hydroxylated β-Ga2O3(010), with 5.8 terminal OH and 5.8 bridging OH per nm², surface Ga atom (bonded to 5 O; 1.6 Å below the adsorbate-free surface's top heavy atom) beside the adsorbed product of the step O-H* + Si2Cl6 → O-Si(SiCl3)Cl2* + HCl (SiCl3 = trichlorosilyl), coverage 0.73 per nm² by r2SCAN ΔSCF on r2SCAN+rVV10 geometries (remark: its lab check passed, but had no case like this; its calibration, in a metal, may not carry over; the product may have lower forms) → Ga 2p3/2 core ionization energy (relative to the vacuum level of the surface with no adsorbate, calibrated using one experimental peak) 1122.82 eV